Calculated properties

We ran optB86b-vdW on AsLaNiRhSn (P4/nmm) and found that its mean density of states in a window of roughly ±0.2 eV centred on E_F is 0.626 states/eV per atom.

We ran GGA-PBEsol on the (11-20) facet of Bi2Hf3P2Zr (P3m1) (3.8 Å film) (remark: doubtful) and found that its mean density of states in a window of roughly ±0.2 eV centred on E_F is 0.589 states/eV per atom.

We ran HSE12s on the (010) facet of CaCu2Mg2 (C2/m) (8.1 Å film) and found that its mean density of states in a window of roughly ±0.2 eV centred on E_F is 0.448 states/eV per atom.

When a (11-20) film of Hf4Sb2AsP (about 8 Å thick) is calculated with GGA-PBEsol, the mean density of states in a window of roughly ±0.2 eV centred on E_F is 0.639 states/eV per atom.

We ran HSE06 on the (001) facet of CoSiZr (Pnma) (14.1 Å film) and found that its mean density of states in a window of roughly ±0.2 eV centred on E_F is 0.519 states/eV per atom.

When the (110) facet of FeIrRhSc (F-43m) (4.4 Å film) is calculated with PBEsol+SOC, the mean density of states in a window of roughly ±0.2 eV centred on E_F is 1.031 states/eV per atom, the largest local spin magnetic moment μ_spin is 2.781 Bohr magnetons and the largest orbital moment magnitude on any atom is 0.076 Bohr magnetons.

When a (100) film of Pd4Au4Bi (about 9 Å thick (on the ordered crystal's own axes), with Li for the outermost Au) is calculated with r²SCAN, the mean density of states in a window of roughly ±0.2 eV centred on E_F is 0.452 states/eV per atom.

When the (101) surface of Sc2Ge (P4/nmm) (10.6 Å film) is calculated with rev-vdW-DF2, the mean density of states in a window of roughly ±0.2 eV centred on E_F is 1.396 states/eV per atom.

We ran r2SCAN-L on a (110)-oriented film of NbPd2Pt4 (about 11 Å thick (on the ordered crystal's own axes)) and found that its mean density of states in a window of roughly ±0.2 eV centred on E_F is 0.687 states/eV per atom.

When Al2BaSr (Cmcm) is calculated with HSEsol, the mean density of states in a window of roughly ±0.2 eV centred on E_F is 0.366 states/eV per atom.

When the (010) facet of SiY3 (Pnma) (13.6 Å film) is calculated with LDA, the mean density of states in a window of roughly ±0.2 eV centred on E_F is 1.254 states/eV per atom.

We ran r²SCAN on V3Ru2 (P4/mmm) and found that its mean density of states in a window of roughly ±0.2 eV centred on E_F is 1.067 states/eV per atom.